Calculated properties

Compound  Symmetry  System  Theory  Substitution energy [eV]
GeSiCSn  R3m  Bi_Sn defect, 1 out of 7  MACE-MPA-0 (machine-learned potential)  0.87
clausthalite (PbSe)  -  As_Se defect, 1 out of 16  r²SCAN  1.79
Al8As7Sb  C2  Sn_Al defect (site 2 of 4), 1 out of 16  PET-OMat-S (machine-learned potential)  1.07
ScAlO3  R3  Ti substituting for Sc (site 2 of 2), 1 in 8  PBEsol  2.16